Simulation summary

Compound, Space group, Case, measured, Functional, Remark, Result
AlGaSnI6, R3, "+1% uniaxial strain along [1-100], other dimensions held", -, rVV10, -, lowest Γ-point phonon frequency excluding acoustic modes (imaginary reported as negative) 25.89 cm⁻¹
ordered MgZn₀.₇₅Hg₀.₂₅As, "P1, no. 1", -, -, r²SCAN, -, lowest Γ-point phonon frequency excluding acoustic modes (imaginary reported as negative) 36.22 cm⁻¹
Ca6AgAuSn4, I4/mmm, -, -, HSE06, -, lowest Γ-point phonon frequency excluding acoustic modes (imaginary reported as negative) 29.88 cm⁻¹
A15 Mo₃Ir, -, uniaxial [111] strain of +1%, -, PET-OMat-S (machine-learned potential), -, lowest Γ-point phonon frequency excluding acoustic modes (imaginary reported as negative) 92.22 cm⁻¹
Ruddlesden-Popper K₃Zn₂F₇, -, +2.4% biaxial (100) strain at constant perpendicular cell length, -, r²SCAN, -, lowest Γ-point phonon frequency excluding acoustic modes (imaginary reported as negative) 64.13 cm⁻¹; ⟨ε_∞⟩ 2.135; static refractive index n(0) averaged over directions 1.461
CsRbCaBr₄, "I4mm, no. 107", -, -, r²SCAN, -, lowest Γ-point phonon frequency excluding acoustic modes (imaginary reported as negative) 15.49 cm⁻¹; ⟨ε_∞⟩ 2.616; static refractive index n(0) averaged over directions 1.617; Δn (n_e − n_o) -0.002
Cd₃In₂GaP₃Se₃, "Cm, no. 8", P = 3 GPa, -, HSE06, -, lowest Γ-point phonon frequency excluding acoustic modes (imaginary reported as negative) 43.46 cm⁻¹
t-HfO₂, -, uniaxial [110] strain of +1%, "unstrained HfO2 (phase not stated): electronic permittivity 4 (from refractive index squared), thermal conductivity 1.67 W/(m K) (311 K), thermal conductivity 1.1 W/(m K) (298 K), thermal conductivity 1.73 W/(m K) (ceramic, density 9.0 g/cm3)", GGA-PBEsol, -, "lowest Γ-point phonon frequency excluding acoustic modes (imaginary reported as negative) 64.23 cm⁻¹; ⟨ε_∞⟩ 5.183; average lattice thermal conductivity at 300 K 3.731 W/(m·K); lattice thermal conductivity perpendicular to the c axis at 300 K 4.023 W/(m·K); lattice thermal conductivity in the c direction at 300 K 3.149 W/(m·K); κ_l,avg (300 K, no isotope scattering) 3.734 W/(m·K)"
Hf₂AgNi, "Amm2, no. 38", -, -, GGA-PBEsol, -, lowest Γ-point phonon frequency excluding acoustic modes (imaginary reported as negative) 81.29 cm⁻¹
MgZr₂Au₃, "P4/mmm, no. 123", in the unit cell of MgTi₂Au₃, -, r²SCAN, -, lowest Γ-point phonon frequency excluding acoustic modes (imaginary reported as negative) 73.11 cm⁻¹
NbAu₂, "P6/mmm, no. 191", P = 12 GPa, -, optB86b-vdW, -, lowest Γ-point phonon frequency excluding acoustic modes (imaginary reported as negative) 55.88 cm⁻¹
Th3P4-type Hf₃N₄, -, -, -, r²SCAN, -, "lowest Γ-point phonon frequency excluding acoustic modes (imaginary reported as negative) 93.30 cm⁻¹; average lattice thermal conductivity at 300 K 7.676 W/(m·K); κ_l,avg (300 K, no isotope scattering) 7.712 W/(m·K)"
Y₆BiO₁₂, "R3̄, no. 148", "(112̄0) biaxial strain, ε = -4.5%", -, GGA-PBEsol, -, lowest Γ-point phonon frequency excluding acoustic modes (imaginary reported as negative) 110.7 cm⁻¹
Sr₂RuBO₆, "Fm3̄m, no. 225", -, -, SevenNet-0 (machine-learned potential), not the ground state, lowest Γ-point phonon frequency excluding acoustic modes (imaginary reported as negative) -690.4 cm⁻¹
HfTiN₂O, "I4mm, no. 107", "(110) biaxial strain, ε = +1.6%", -, BLYP+U, -, lowest Γ-point phonon frequency excluding acoustic modes (imaginary reported as negative) 164.1 cm⁻¹; ⟨ε_∞⟩ 6.486; static refractive index n(0) averaged over directions 2.547
Ti₂TaVGe₂, "P4̄m2, no. 115", -, -, r²SCAN, -, lowest Γ-point phonon frequency excluding acoustic modes (imaginary reported as negative) 114.0 cm⁻¹
Zr₂Mg₃Ge, "Pmm2, no. 25", -, -, GGA-PBEsol, -, lowest Γ-point phonon frequency excluding acoustic modes (imaginary reported as negative) -28.76 cm⁻¹
NbO, "Pm3̄m, no. 221", uniaxial [111] strain of +0.5%, -, GGA-PBEsol, -, lowest Γ-point phonon frequency excluding acoustic modes (imaginary reported as negative) 161.5 cm⁻¹
La₆MnZnN₂, "I4/mmm, no. 139", +2.4% biaxial (110) strain at constant perpendicular cell length, -, MACE-MPA-0 (machine-learned potential), -, lowest Γ-point phonon frequency excluding acoustic modes (imaginary reported as negative) 46.52 cm⁻¹
AlB₃P₂As₂, "Cmm2, no. 35", in the unit cell of AlB₃P₂Sb₂, -, HSE06, -, lowest Γ-point phonon frequency excluding acoustic modes (imaginary reported as negative) 160.7 cm⁻¹
Li6PO5Cl, F-43m, -, -, r2SCAN+D4, -, lowest Γ-point phonon frequency excluding acoustic modes (imaginary reported as negative) -103.1 cm⁻¹; ⟨ε_∞⟩ 2.601; static refractive index n(0) averaged over directions 1.613; Δn (n_e − n_o) 0.000
Sc₂HfTe₄, "Cmmm, no. 65", -, -, PET-OMat-S (machine-learned potential), -, lowest Γ-point phonon frequency excluding acoustic modes (imaginary reported as negative) 42.91 cm⁻¹
BI₃, "P6₃/m, no. 176", -, -, vdW-DF-C09, -, lowest Γ-point phonon frequency excluding acoustic modes (imaginary reported as negative) 30.81 cm⁻¹
Be2CdZn2Te5, I-4m2, -, -, HSE06, -, lowest Γ-point phonon frequency excluding acoustic modes (imaginary reported as negative) 35.92 cm⁻¹